compound, symmetry, observed, functional, remark, formation energy from the elements [eV/atom]
monoclinic ordered SnS0.2Se0.8, C2/m, -, PET-OMat-S (machine-learned potential), -, -0.43
BaSrLaO3, C2/c, -, HSE06, doubtful: it includes the strain energy of another functional's geometry, -2.74
BaSr2Cu3As3, R32, -, HSE06, -, -0.91
monoclinic ordered W0.5Mo0.5SeTe, C2/m, -, SevenNet-l3i5+D3(BJ) (machine-learned potential), -, -0.39
monoclinic B2Al8P2Sb7As, Pm, -, HSE06, doubtful: it includes the strain energy of another functional's geometry, -0.15
cubic K2MnI6, Fm-3m, -, r²SCAN, -, -1.14
trigonal SrLaCu2As2, P-3m1, -, PBEsol, -, -0.89
monoclinic Ta4Ru5Co, C2/m, -, PBEsol, -, -0.30
trigonal La3P2S, P-3m1, -, r²SCAN, -, -2.09
tetragonal CeCo2Ge2, I4/mmm, -, SevenNet-0 (machine-learned potential), -, -0.62
monoclinic Pt2Ni5Al7, P2/m, -, SevenNet-l3i5 (machine-learned potential), -, -0.75
orthorhombic Y3Au3Ag3In2Ga, Imm2, -, rev-vdW-DF2, doubtful: it includes the strain energy of another functional's geometry, -0.56
β-niobium subcarbide, -, Nb2C (phase not stated): formation enthalpy -45.4 kcal/mol (298 K), r2SCAN+SOC, doubtful: it includes the strain energy of another functional's geometry, -0.61
rhombohedral MgTiN2, R-3m, -, r²SCAN, -, -1.57
NiAs-type AlP, P63/mmc, "AlP (F-43m): formation enthalpy -164.5 kJ/mol, or -0.8525 eV/atom (298 K, relative to white phosphorus)", OFR2, -, -0.41
rhombohedral RuCo6, R-3, -, GAM, doubtful: it includes the strain energy of another functional's geometry, 0.08
FrCuAs, C2/m, -, optPBE-vdW, doubtful: it includes the strain energy of another functional's geometry, -0.26
monoclinic NbW2S3Te2Se, Cm, -, MACE-MPA-0 (machine-learned potential), doubtful: it includes the strain energy of another functional's geometry, -0.57
ZrBr2, R-3, ZrBr2 (phase not stated): formation enthalpy -410 kJ/mol, r²SCAN, -, -1.56
tetragonal Ti5Mn4Fe, P4/mmm, -, PET-OMat-S (machine-learned potential), -, -0.32
cubic BaCuAs, P213, -, r2SCAN+SOC, doubtful: it includes the strain energy of another functional's geometry, -0.85
monoclinic Cd2Zn4S2Te3Se, Cm, -, HSE06, -, -0.70
orthorhombic Mo2WNi3P3, Amm2, -, r²SCAN, -, -0.51
tetragonal NbRhAl2, P4/mmm, -, PBEsol, -, -0.69
monoclinic ordered Bi2Se0.5STe1.5, Pm, -, SCAN+rVV10, -, -0.25
hexagonal KLiS, P63/mmc, -, LDA, doubtful: it includes the strain energy of another functional's geometry, -1.30
CsICl6, R-3m, -, r²SCAN, -, -0.82
tetragonal ordered Ti2Mo0.5W0.5Cr3, I4/mmm, -, MACE-MPA-0 (machine-learned potential), -, 0.03
tetragonal TaNb2Mo5, I4/mmm, -, r2SCAN+SOC, -, -0.13
NiPt2I9, P321, -, MACE-MPA-0 (machine-learned potential), -, -0.19
triclinic NiCO5, P1, -, r2SCAN+rVV10, "doubtful: the run may have ended in a false, metastable or unconverged electronic or spin state", -0.85
monoclinic GaAl2P2Sb, Cm, -, PBEsol, -, -0.34